The point defect Cr(Al) in wurtzite AlN [P6_3mc] (charge 0, spin 3/2, about Cs symmetry, nucleus: Al with 4 N at 1.89 to 1.90 Å, 3.11 Å from the atom with the most spin, mean of 2 alike) was studied in HSE06, where its e²qQ/h of ²⁷Al equals 2.03 MHz, its η equals 0.12, its Voronoi spin population of the atom equals 0.007 electrons, its PAW-sphere s spin population of the atom equals 0.002 electrons, its net p-electron spin within the atom's projector augmented-wave sphere equals 0.003 electrons and its atomic d spin population ρd (PAW sphere) equals 0.001 electrons.